First-principles data

Q: What does r2SCAN on HSE06 geometries give for Si at the Al position neighboring O at the N position (Si$_{Al}$–O$_{N}$) in aluminum nitride (charge -1, spin 1/2, about Cs symmetry, nucleus: Al with 4 N at 1.87 to 1.91 Å, 5.13 Å from the atom with the most spin, mean of 2 alike)?
A: The aluminum-27 nuclear quadrupole coupling eQV_zz/h is 3.19 MHz and the net unpaired spin inside the atomic Voronoi polyhedron is 0.006 electrons.